Calculations on the lithium tantalum nitride LiTaN$_{2}$ [I-42d] with PET-MAD-S 1.6 (machine-learned potential) yield a ΔH$_{f}$ of -1.20 eV atom⁻¹.